Simulation summary

Q: What does DFT (LDA) give for Ta5Mo (Cmmm) (at 4 GPa)?
A: The density of states within about 0.2 eV of the Fermi energy is 1.117 states/eV per atom.